formula; case; functional; remark; change in enthalpy on reaction, ΔH, at 298 K [eV]
reaction Mo(N(CH3)2)4(g) + 8/3 NH3(g) → Mo(s) + 10/3 N2(g) + 8 CH4(g); -; ωB97M-V with measured sublimation enthalpies; this method missed its lab check; -6.03
the reaction Ru(dmpd)2(g) + 4 chd(g) → Ru(s) + 4 cyclo[CH2CH2CH2CH2CHCH](g) + 7/3 C6H6(g); chd: 1,3-cyclohexadiene, dmpd: 2,4-dimethylpentadienyl; CCSD(T) with measured sublimation enthalpies; -; -4.06
reaction Ti(CH3)Cl3(g) + 13/2 [AlH(CH3)2]2(g) → Al3Ti(s) + 7 Al(CH3)3(g) + 3 Al(CH3)2Cl(g) + 13/2 H2(g); -; ωB97M(2) with measured sublimation enthalpies and rev-vdW-DF2's formation energy of the solid; the same calculation in ωB97M-V missed its lab check; 1.89
reaction 2 Ni(dmap)2(g) + SiH3CH3(g) → Ni2Si(s) + 4 CH3N(CH3)CH2C(CH3)O(g) + 3 H2(g) + CH4(g); dmap: 1-dimethylamino-2-propoxide; ωB97M(2) with measured sublimation enthalpies and rev-vdW-DF2's formation energy of the solid; the same calculation in ωB97M-V missed its lab check; 1.27
reaction Rh(cod)Cp(g) + 13/2 N2H4(g) → Rh(s) + 13 HCN(g) + 15 H2(g); cod: 1,5-cyclooctadiene; ωB97M-V with measured sublimation enthalpies; this method missed its lab check; 10.60
the reaction Pt(CH3)3Cp(g) + SiH3CH3(g) → PtSi(s) + CpH(g) + 2 C2H4(g) + 3 H2(g); -; ωB97M(2) with measured sublimation enthalpies and rev-vdW-DF2's formation energy of the solid; the same calculation in ωB97M-V missed its lab check; -0.52
reaction Ni(CO)₄(g) + 2/3 Si₃H₈(g) → NiSi₂(s) + 4 CO(g) + 8/3 H₂(g); -; ωB97M-V with measured sublimation enthalpies and rev-vdW-DF2's formation energy of the solid; this method missed its lab check; -0.81
the reaction Ir(CH2CHCH2)3(g) + AlH3(N(CH3)3)(g) → IrAl(s) + 11/2 C2H4(g) + HCN(g) + 2 H2(g); -; CCSD(T) with measured sublimation enthalpies and rev-vdW-DF2's formation energy of the solid; -; 0.48
reaction RhH(PF3)4(g) + Al(CH3)3(g) → RhAl(s) + 4 PF3(g) + C2H6(g) + CH4(g); -; ωB97M(2) with measured sublimation enthalpies and rev-vdW-DF2's formation energy of the solid; the same calculation in ωB97M-V missed its lab check; -1.06
reaction of WF₆ vapor with 3 equiv of H₂ gas yielding solid tungsten and 6 equiv of HF gas; -; ωB97M-V with measured sublimation enthalpies; this method missed its lab check; 1.78
the reaction Co(acac)3(g) + Si2H6(g) → CoSi2(s) + 2 CH3CCH(g) + 3 CH2CO(g) + 3 CO(g) + 13/2 H2(g); acac: acetylacetonate; ωB97M-V with measured sublimation enthalpies and rev-vdW-DF2's formation energy of the solid; this method missed its lab check; 8.94
reaction Ir(CH2CHCHCH2)Cp(g) + 47/2 O3(g) → Ir(s) + 9 CO2(g) + 47/2 O2(g) + 11/2 H2O(g); -; ωB97M(2) with measured sublimation enthalpies; the same calculation in ωB97M-V missed its lab check; -95.18
reaction of MoI₄(g) with 6 SiH₃Cl(g) to give MoSi₂(s), SiI₄(g), 3 SiCl₂(g) and 9 H₂(g); -; ωB97M(2) with measured sublimation enthalpies and rev-vdW-DF2's formation energy of the solid; the same calculation in ωB97M-V missed its lab check; 0.35
the reaction Ru(CO)4(g) + 6 Al(CH3)3(g) → RuAl6(s) + 4 CO(g) + 18 CH3(g); -; CCSD(T) with measured sublimation enthalpies and rev-vdW-DF2's formation energy of the solid; -; 28.76
the reaction TiI4(g) + 4/3 Si3H8(g) → TiSi2(s) + 2 SiI2(g) + 16/3 H2(g); -; ωB97M(2) with measured sublimation enthalpies and rev-vdW-DF2's formation energy of the solid; the same calculation in ωB97M-V missed its lab check; 1.95
the reaction TiF4(g) + 5/2 [AlI3]2(g) + 7/2 H2(g) → TiAl(s) + 4 AlFI2(g) + 7 HI(g); -; ωB97M(2) with measured sublimation enthalpies and rev-vdW-DF2's formation energy of the solid; the same calculation in ωB97M-V missed its lab check; 8.62
the reaction 3 MoBr4(g) + 7 SiHCl3(g) + H2(g) → Mo3Si(s) + 6 SiBr2Cl2(g) + 9 HCl(g); -; ωB97M-V with measured sublimation enthalpies and rev-vdW-DF2's formation energy of the solid; this method missed its lab check; -3.70
the reaction 2 Ru(EtCp)2(g) + 3 SiH4(g) → Ru2Si3(s) + 8/3 cyclo[C(CHCH3)CHCHCHCH](g) + 8/3 C2H4(g) + 4 CH4(g); -; ωB97M-V with measured sublimation enthalpies and rev-vdW-DF2's formation energy of the solid; this method missed its lab check; -2.85
the reaction 1/2 [ScCl3]2(g) + 9 Al(CH3)2Cl(g) → Al3Sc(s) + 6 Al(CH3)Cl2(g) + 12 CH3(g); -; ωB97M(2) with measured sublimation enthalpies and rev-vdW-DF2's formation energy of the solid; the same calculation in ωB97M-V missed its lab check; 21.85
reaction Ru(tmm)(CO)3(g) + SiH3CH3(g) → RuSi(s) + 5/3 CH3CCH(g) + 3 CO(g) + 8/3 H2(g); tmm: trimethylenemethane; ωB97M(2) with measured sublimation enthalpies and rev-vdW-DF2's formation energy of the solid; the same calculation in ωB97M-V missed its lab check; 3.50
the reaction 1/2 [Cu(iPr-amd)]2(g) + 3 Al(CH3)3(g) + 7/2 H2(g) → CuAl2(s) + Al(iPr-amd)(CH3)2(g) + 7 CH4(g); iPr-amd: N,N'-diisopropylacetamidinate; ωB97M(2) with measured sublimation enthalpies and rev-vdW-DF2's formation energy of the solid; the same calculation in ωB97M-V missed its lab check; -6.24
reaction 2 Ni(CH2CHCH2)2(g) + 3 Al(CH3)3(g) → Ni2Al3(s) + 21/2 C2H2(g) + 13 H2(g); -; CCSD(T) with measured sublimation enthalpies and rev-vdW-DF2's formation energy of the solid; -; 20.16
the reaction 9 Cu(P(CH3)3)Cp(g) + 13 [Al(CH3)2Cl]2(g) → Cu9Al4(s) + 9 AlCp(g) + 13 Al(CH3)Cl2(g) + 9 P(CH3)3(g) + 39 CH3(g); -; ωB97M(2) with measured sublimation enthalpies and rev-vdW-DF2's formation energy of the solid; the same calculation in ωB97M-V missed its lab check; 93.10